We ran r²SCAN + a Boltzmann size-effect model on Ni4 W1 (I4/m) ((111)-oriented single crystal, current direction [101̄], completely diffuse boundary scattering at the surfaces) (remark: not checked against measurements; its bulk resistivity comes from a calculation that missed its lab check) and found that its thin-film resistivity at 295 K (5 nm thick) is 44.3 μΩ cm, its thin-film resistivity at 295 K (10 nm thick) is 36.2 μΩ cm and its thin-film resistivity at 295 K (20 nm thick) is 32.2 μΩ cm.

When B6 Nb5 (Cmmm) ((111)-oriented top face, current direction [101̄], single-crystalline, specularity p = 0, a axis shorter than b) is calculated with r²SCAN + a Boltzmann size-effect model (remark: not checked against measurements; its bulk resistivity comes from a calculation that missed its lab check), the thin-film resistivity at 295 K (5 nm thick) is 23.0 μΩ cm, the thin-film resistivity at 295 K (10 nm thick) is 17.8 μΩ cm and the thin-film resistivity at 295 K (20 nm thick) is 15.0 μΩ cm.

When Cu2 La1 Si2 (I4/mmm) ((111)-oriented single crystal, current direction [11̄0], completely diffuse boundary scattering at the surfaces) is calculated with r²SCAN + a Boltzmann size-effect model (remark: not checked against measurements; its bulk resistivity comes from a calculation that missed its lab check), the thin-film resistivity at 295 K (5 nm thick) is 25.4 μΩ cm, the thin-film resistivity at 295 K (10 nm thick) is 19.4 μΩ cm and the thin-film resistivity at 295 K (20 nm thick) is 16.2 μΩ cm.